Formula, Symmetry, Functional, Theoretical band gap [eV]
Sc9Hf2Zr, Immm, HSE06, 0.00
L12 TaRh3, Pm-3m, r²SCAN+SOC, 0.00